Ca substituting for Co in delafossite PdCoO2 (R-3m) (1 in 7) was studied in r²SCAN (remark: doubtful), where its mean density of states in a window of roughly ±0.4 eV centred on E<sub>F</sub> equals 0.353 states/eV per atom.